DFT results

We ran r²SCAN on Mg3B14C6N8 (P-3) and found that its computed band gap is 1.54 eV.

When RuTb18Pb8I18 (P-3m1) is calculated with HSE06 (remark: 4f levels left out), the computed band gap is 0.00 eV.

We ran HSE06 on Zn3Ba5O (P4/nmm) and found that its computed band gap is 0.00 eV.

When Ag2BeSiTe4 (I-4) is calculated with HSE06, the computed band gap is 1.70 eV.

We ran DD-r2SCANH with spin-orbit coupling on MgHgO2 (R-3m) and found that its computed band gap is 3.71 eV.

When Al2NbTi (I4/mmm) is calculated with r²SCAN, the computed band gap is 0.00 eV.

We ran DD-r2SCANH with spin-orbit coupling on ZnO (Immm) and found that its computed band gap is 2.91 eV. In the lab, ZnO (hexagonal) shows a band gap of 3.3 eV (298 K, direct, approximate).

We ran HSE06 on NbInO3 (R3m) and found that its computed band gap is 1.30 eV.